{"compound": "bare W(110)", "system": "one impact of a neutral 15 eV Ar atom, incident along the normal, aimed at a point 0.1 Å from the middle of the widest gap between the top atoms, on a line that passes 1.57 Å from W at the top and 1.73 Å from W at the top, slab at 0 K", "method": "r²SCAN molecular dynamics", "remark": "one trajectory, not a mean", "kinetic energy of the retained atoms at the end of the 174 fs run [eV]": 3.00, "final ΔE_pot (t = 174 fs) [eV]": 4.96, "dissipated energy E_diss from damping that mimics the surrounding solid (end of run, 174 fs) [eV]": 0.26}
{"compound": "Pt(111) without adsorbates", "system": "one impact of a neutral 4 eV Xe atom, approach at 45° from perpendicular, extrapolated incoming path passing two first-layer Pt atoms at 1.59 and 1.69 Å, target temperature 0 K", "method": "r²SCAN molecular dynamics", "remark": "one trajectory, not a mean", "kinetic energy of the retained atoms at the end of the 473 fs run [eV]": 0.46, "final ΔE_pot (t = 473 fs) [eV]": 0.78, "dissipated energy E_diss from damping that mimics the surrounding solid (end of run, 473 fs) [eV]": 0.41}